DFT results

interstitial H near the interface of orthorhombic Hf0.5Zr0.5O2(100) on amorphous Al2O3, 6.4 Å into the orthorhombic Hf0.5Zr0.5O2 from interface 1, bonded to 1 O at charge +1, bonded to 1 Hf + 2 Zr at charge -1; TASK (remark: one site in one model; a metastable level in HSE06; the H stays a proton, with its electrons on the stack's own atoms; the same calculation in HSE06 missed its lab check); defect charge transition energy (+1/0) above the valence band edge of orthorhombic Hf₀.₅Zr₀.₅O₂ 4.83 eV; defect charge transition energy (0/-1) above the valence band edge of orthorhombic Hf₀.₅Zr₀.₅O₂ 1.93 eV
O-vacancy–2H complex near the interface of an orthorhombic Hf₀.₅Zr₀.₅O₂(100) layer on amorphous SiO₂, in orthorhombic Hf₀.₅Zr₀.₅O₂, 3.0 Å from interface 1; r²SCAN (remark: one site in one model; a metastable level in HSE06; the passivant doesn't stay bonded at the defect; a nearby site is lower; a lower state of another sort isn't counted; its depth differs with its charge; the same calculation in HSE06 missed its lab check); defect charge transition energy (+4/+3) above the valence band edge of orthorhombic Hf₀.₅Zr₀.₅O₂ 2.68 eV